Q: What does PBEsol on HSE06 geometries give for Mo on Ti's site in rutile TiO2 (P42/mnm) (charge -1, spin 3/2, about D2h symmetry, nucleus: O with 3 Ti at 1.93 to 2.02 Å, 3.48 Å from the atom with the most spin, mean of 4 alike) (remark: the sign means little, as η is near 1)?
A: The ¹⁷O quadrupolar coupling constant CQ is 0.97 MHz.

Task: estimate the r²SCAN ΔSCF on r²SCAN+rVV10 geometries result for an O atom (bonded to C and Hf, and to Cu of the surface; one of 2 alike) of intact adsorbed Hf(OtBu)4 on clean (111) surface of copper (θ = 0.67 nm⁻²) (remark: its lab check passed, but had no case like this).
Answer: O 1s binding energy (referenced to the Fermi level, calibrated to one measured line) 530.66 eV

Task: estimate the HISS + transition-state theory with r²SCAN prefactors result for interstitial H in amorphous In-Zn oxide (In:Zn = 1:1) (mean over sites) (remark: a learned potential made the glass; not checked against measurements; in r2SCAN it would probably ionise first at some sites; a larger cell would probably lower r2SCAN's barrier at some sites; leaves out hops that are too fast for the theory, which lowers the mean).
Answer: common logarithm of the jump frequency in s⁻¹ for the lowest-barrier H migration step among metal cations, charge state -1, at 100 °C 1.3

Q: What does r2SCAN give for an O atom (bonded to 2 In and 1 Ga; 3.95 Å from the defect) at an O vacancy (charge +2; the missing O was bonded to 1 In and 2 Ga; nearest metals Ga at 1.9 Å, In at 2.0 Å, Ga at 2.2 Å, In at 2.9 Å and Ga at 3.6 Å) in amorphous In-Ga-Zn oxide (In:Ga:Zn = 2:3:1) (remark: not checked against measurements; a learned potential made the glass; includes a lasting rearrangement of the glass; without the cell's charged background, about 0.2 eV higher per unit of positive charge; with the core hole its sign may differ)?
A: The initial-state O 1s core-level binding energy shift relative to the O average in the defect-free film is -0.13 eV and the O 1s BE shift (initial state only, same atom, defective minus pristine) is -0.08 eV.

Task: estimate the rev-vdW-DF2 result for the elementary step AlI₃* → AlI₂* + I* on Al₃Ti(110) (Al termination) with CH₃ pre-adsorbed at 8.6 per nm² (simulation cell of 1.4 nm² in the surface plane) (remark: this method missed its lab check on clean surfaces' barriers; the layer has a lower arrangement that the search missed; the layer is metastable; only an estimate, as no saddle converged).
Answer: barrier height from the adsorbed reactant to the transition state 2.88 eV and ETS − E(gas-phase reactant) 2.04 eV

Task: estimate the HISS result for an As–C defect pair (AsGe–CGe) in Ge-I (N↑ − N↓ equivalent to 1 μB at q = 0 and 0 μB at q = -1) (remark: the pair isn't bound at some charges; such values missed their lab check).
Answer: reorganisation energy λ for q = 0, starting at the q = -1 equilibrium geometry 0.16 eV, Huang–Rhys factor in charge state 0, starting from the geometry of charge state -1 6.8, energy of the effective phonon mode at charge 0, 1D configuration coordinate for the 0/-1 transition 24 meV, reorganisation energy λ for q = -1, starting at the q = 0 equilibrium geometry 0.15 eV, Huang–Rhys factor in charge state -1, starting from the geometry of charge state 0 6.3 and energy of the effective phonon mode at charge -1, 1D configuration coordinate for the 0/-1 transition 25 meV

Task: estimate the rev-vdW-DF2 result for the band of the antisymmetric Si-O stretch of O bonded to C and Si (mixed with the O-C stretch of CH3 bonded to O; one mode per cell) at the reacting site after the step O-H* + Si(nPr)(OMe)3 → O-Si(OMe)3* + C3H8 on amorphous SiO₂ with 4.1 OH/nm² (lateral cell size 1.5 nm²) (remark: such values missed their lab check in r2SCAN+rVV10; one small patch, and a learned potential made the glass; the product may have lower forms).
Answer: harmonic wavenumber 840 1/cm

Task: estimate the rev-vdW-DF2 result for an ordered monolayer of the phosphonic acid C12H24F3O3P (R-PO(OH)2 → RPO3H* + ½ H2, R = 12,12,12-trifluorododecyl) on clean TiN(100) (surface density 3.74 molecules per nm², 1 in each cell) (remark: this kind of calculation missed its lab check; such changes were mostly too negative).
Answer: work function difference (coated minus uncoated) 1.21 eV

Q: What does PBEsol give for Pt_2/RuO₂(110) (clean surface) (most stable 3D or vertical isomer) (remark: includes a change of the slab's own moment; the slab's magnetism may be an artefact; the heaped form may be barely stable, or a saddle)?
A: The min. d(Pt–Pt), intracluster is 2.31 Å, the nearest-neighbor distance to a surface O atom is 2.05 Å, the Bader charge transfer from the cluster to the support (positive when the cluster loses electrons) is 0.06 e, the ms of the cluster (Hirshfeld, net) is 1.0 μ_B and the binding energy of the cluster to the surface, relative to the free cluster in the same frozen geometry (positive if bound) is 2.75 eV.

Task: estimate the RPBE on rescaled PBEsol geometries result for 2D triangular Co clusters (N = 6 atoms) adsorbed on the (0001) facet of hexagonal Co (#194) (no reconstruction, monatomic height, on regular lattice sites, (6×6) surface cell, bounded by A-type (square microfacet) and B-type (triangular microfacet) steps, respectively) (remark: not checked against measurements; includes the corners and the periodic images).
Answer: island energy difference ΔE (A-type minus B-type steps) 249 meV and energy of the A-step island relative to the B-step island, per interatomic spacing along the perimeter 24.0 meV

Q: What does r2SCAN give for Mo3Al (Pm-3n) (Cr3Si-type structure, in tension along [100], other stresses relaxed) (remark: not checked against measurements; approximate; only a few wavevectors were tested)?
A: The critical true stress σc (phonon instability occurs first) is 38.8 GPa and the critical engineering tensile strain εc for the first lattice instability is 18.5 %.

Q: What does rev-vdW-DF2 give for the band of the Hf-O stretch of OH bonded to two Hf (the lower in wavenumber of 2 such; one mode per cell) at the reacting site after the step O-HfCl3* + H2O → O-HfCl2(OH)* + HCl (earlier: HfCl4 binds at O-H and loses Cl as HCl) on hydroxylated monoclinic HfO2(-111), with 2.3 terminal OH and 2.3 bridging OH per nm² (1.3 nm² cell) (remark: the product may have lower forms)?
A: The mean bond length ⟨r⟩ of the stretching bonds is 2.161 Å.

Q: What does HSE06 on r²SCAN geometries give for a Ga atom (bonded to 4 O; 3.14 Å from the defect) at interstitial H (charge +1; as a hydroxyl; nearest metals Ga at 2.4 Å, Zn at 2.5 Å, Zn at 2.6 Å, Ga at 2.8 Å and Ga at 3.1 Å) in gallium zinc oxide (amorphous, 2 Ga per 1 Zn) (remark: such values missed their lab check; a learned potential made the glass)?
A: The ⁷¹Ga C_Q is -23.6 MHz.

Task: estimate the harmonic transition-state theory on rev-vdW-DF2 result for the reaction Ru(cymene)(chd)* → Ru(cymene)* + chd* on Ru(0001) precovered with 3.8 NH per nm² (1.59 nm² cell, chd: 1,3-cyclohexadiene, cymene: p-cymene) (remark: this method missed its lab check on clean surfaces' barriers; the path may rise further; only an estimate, as no saddle converged; may be too fast, as any rise to the separated fragments isn't counted).
Answer: lg(k_fwd/s⁻¹) at 200 °C 1.7, lg(k_fwd/s⁻¹) at 300 °C 3.6 and lg(k_fwd/s⁻¹) at 400 °C 5.0

Q: What does r2SCAN give for C incorporated on the O sublattice (CO) in C-type Dy₂O₃?
A: The Q_Bader(C), q = +6 is 1.98 e.

Task: estimate the r²SCAN-D4//ωB97X-D3(BJ) result for the oxidative addition Co(CH₂CHCH₂)(CO)₂(g) + CH₃CH₂I(g) → Co(CH₂CHCH₂)(C₂H₅)I(CO)₂(g) (remark: the same calculation in ωB97M-V missed its lab check on transition metals' reaction enthalpies; the path may end in a higher isomer of the product).
Answer: heat of reaction ΔH at 298 K -53.0 kJ mol⁻¹

Q: What does RPBE//rev-vdW-DF2 give for Nb(CH₃)₃Cl₂(ads) → Nb(CH₃)₂Cl₂(ads) + CH₃(ads) on NbSi₂(101̄2) (Si termination, Cl precoverage 7.8 nm⁻²) (simulation cell of 1.53 nm² in the surface plane) (remark: the layer has a lower arrangement that the search missed; the surface itself rearranges; DFT didn't follow the whole path; it binds differently on the clean surface)?
A: The ΔEa,app (covered − clean), with gas-phase reference states is 1.09 eV.

Task: estimate the r2SCAN result for a Si–vacancy defect pair (SiGa–VIn) in monoclinic GaInO₄Zn (#10) (ordered cation arrangement, at the In site with 6 O nearest neighbours, mean distance 2.19 Å, net magnetization 2 μB in charge state 0 and 1 μB in charge state -1) (remark: one charge is never the lowest (negative U); the same atoms are lower as another defect).
Answer: offset ΔQ of the potential energy curve minima for charge states 0 and -1 1.47 amu^½ Å and peak atomic displacement for the 0/-1 charge-state pair 0.08 Å

Task: estimate the ωB97M-V/SMD//B3LYP-D4 with no outer waters result for the [Pt(SO₄)(OH)₂(H₂O)₃] species in an aqueous medium (octahedral, singlet, ligand bound by 1 sulfuryl O; ligand, in any protonation state: sulfate).
Answer: IAO partial charge of Pt 1.73 e, net charge on the SO₄ ligand from IAO population analysis -1.38 e, mean IAO fragment charge per hydroxido ligand -0.45 e, average intrinsic atomic orbital (IAO) charge per coordinated water molecule 0.18 e and net atomic charge of the most positive H from IAO population analysis 0.463 e

Task: estimate the r²SCAN+rVV10 result for a gain peak (mostly the bend of CH bonded to two C and O) in the infrared difference spectrum (after less before, reacting groups only, field normal to the surface, 20 cm-1 line width) of the step AlMe2(OiPr) → AlMe(OiPr)* + Me* on clean (110) surface of molybdenum (lateral cell size 1.1 nm²) (remark: such values missed their lab check in r2SCAN+rVV10; the product may have lower forms).
Answer: harmonic wavenumber 1346 1/cm

Q: What does r²SCAN ΔSCF on r²SCAN+rVV10 geometries give for a Mo atom (in F5Mo; bonded to 5 F, and to O of the surface) of reacted MoF6 (split into F5MoO (with O from the slab, on In) and F (on In)) on OH-terminated bixbyite In₂O₃(111) with a bridging OH density of 3.4 nm⁻² (θ = 0.56 nm⁻²) (remark: its lab check passed, but had no case like this; its calibration, in a metal, may not carry over; other products may be lower; less sure, as electrons probably drifted into a level that the hole pulls down; functionals disagree widely; less sure for a transition metal in a compound)?
A: The Mo 3d5/2 BE (vs. E_vac of the adsorbate-free surface, one-point calibration to experiment) is 237.86 eV.

Task: estimate the BEEF-vdW on rev-vdW-DF2 geometries result for an ordered monolayer of the amine C10H6F17N (R-NH2 → RNH2*, R = 1H,1H,2H,2H-perfluorodecyl) on (111) face of bare platinum (surface density 3 molecules per nm², 1 in each cell) (remark: this kind of calculation missed its lab check; such changes were mostly too negative).
Answer: work function difference (coated minus uncoated) -1.24 eV

Q: What does r²SCAN on HSE06 geometries give for a Ge–O defect pair (Ge_Y–Oᵢ) in bixbyite O₃Y₂ (charge +2, spin 1/2, on the Y site with 6 O at a mean 2.28 Å, about C1 symmetry, nucleus: O with 1 O at 1.44 Å and 3 Y at 2.25 to 2.39 Å, 3.45 Å from the atom with the most spin) (remark: in a test radical the isotropic part was over 25% off the all-electron value)?
A: The isotropic ¹⁷O hyperfine constant A_iso is -3.81 MHz and the axial component of the ¹⁷O hyperfine tensor, (A∥ − A_iso)/2 is -7.44 MHz.

Task: estimate the DD-PBE0 on HSE06 geometries result for As on N's site next to P on N's site in wurtzite GaN (P63mc) (charge +1, spin 1/2, about C1 symmetry, nucleus: Ga with 3 N at 1.92 Å and 1 As at 2.35 Å, 2.35 Å from the atom with the most spin) (remark: the isotropic part lacks core polarization).
Answer: Fermi contact term for ⁶⁹Ga 70.7 MHz and b(⁶⁹Ga) (axial hf term, A∥ = a + 2b) 27.4 MHz

Q: What does harmonic transition-state theory on RPBE//rev-vdW-DF2 give for I elimination from SiIOC(CH₃)(CHC(CH₃)(O))* on Ni/Si-terminated NiSi(010), lattice axes ordered b < a < c, yielding SiOC(CH₃)(CHC(CH₃)(O))* + I* (remark: the saddle has no imaginary mode on a rigid slab)?
A: The lg(k_fwd/s⁻¹) at 200 °C is 5.0, the lg(k_fwd/s⁻¹) at 300 °C is 6.4, the lg(k_fwd/s⁻¹) at 400 °C is 7.4 and the lg(k_rev/s⁻¹) at 300 °C, site-normalised, unit coverages is 4.4.

Q: What does LAK on r²SCAN geometries give for a Zn atom (bonded to 4 O; 2.52 Å from the defect) at interstitial H (charge -1; as a hydroxyl; nearest metals Zn at 2.5 Å, In at 2.6 Å, In at 2.9 Å, In at 2.9 Å and In at 3.0 Å) in indium zinc oxide (amorphous, 5 In per 1 Zn) (remark: such values missed their lab check; a learned potential made the glass; it may ionize in a larger cell; metals trap two of the electrons, and in HSE06 such forms are almost never as stable as charge +1)?
A: The nuclear quadrupole coupling constant C_Q of ⁶⁷Zn is 42.5 MHz.

Task: estimate the r2SCAN result for an O atom (bonded to 2 In and 2 Zn; 2.54 Å from the defect) at interstitial H (charge -1; as H on metal; nearest metals In at 1.9 Å, In at 2.5 Å, In at 2.5 Å, Zn at 2.5 Å and Ga at 2.7 Å) in amorphous indium gallium zinc oxide with an atomic ratio of In:Ga:Zn = 2:1:3 (remark: such values missed their lab check; a learned potential made the glass; usually not the lowest form at this charge).
Answer: ¹⁷O quadrupole coupling constant (C_Q) 1.99 MHz and EFG asymmetry parameter η 0.77

Task: estimate the rev-vdW-DF2 result for P_Se in freestanding 1L WSe₂ (2H phase, biaxial strain ε = +4%) (remark: not checked against measurements).
Answer: formation energy when neutral (from black P and solid Se) 1.27 eV

Q: What does DD-PBE0 on HSE06 geometries give for Sc incorporated on the Hf sublattice (ScHf) in ordered Hf₀.₅Zr₀.₅O₂ (#7) (polar orthorhombic phase, Hf and Zr in alternate (001) planes, charge 0, spin 1/2, about C1 symmetry, nucleus: Hf with 7 O at 2.03 to 2.25 Å, 2.25 Å from the atom with the most spin) (remark: a lower, rearranged state exists)?
A: The atomic spin population (Voronoi partitioning) is -0.012 electrons.

Task: estimate the r²SCAN+rVV10//rev-vdW-DF2 result for the reaction Si2H6* + Cl* → SiH3SiH2* + HCl* on Si-terminated IrSi(011) (axes b < a < c) precovered with 8.9 Cl per nm² (simulation cell of 1.57 nm² in the surface plane) (remark: not checked against measurements).
Answer: reaction energy at infinite separation of the adsorbed species -1.08 eV

Q: What does rev-vdW-DF2 on r²SCAN+rVV10 geometries give for one He atom on free-standing graphene with a 16-atom hole (four rings, fused as in pyrene) whose 10 rim atoms are replaced by O (remark: r2SCAN+rVV10 missed its lab check on the few such cases measured)?
A: The E_ads (physisorption, negative = bound) is -0.015 eV.

Q: What does ωB97M-V/SMD//B3LYP-D4 with no outer waters give for the [Ir(C₆H₅N₃)(OH)(H₂O)₄]²⁺ complex in water (octahedral, singlet, ligand bound by 1 ring N, protonated at ring N; ligand, in any protonation state: benzotriazole)?
A: The E(HOMO) is -9.105 eV, the LUMO energy level (E_LUMO, potentially a diffuse state) is 0.025 eV, the continuum-model energy of solvation is -851.5 kJ mol⁻¹ and the dipole moment (origin at the center of mass) is 7.84 D.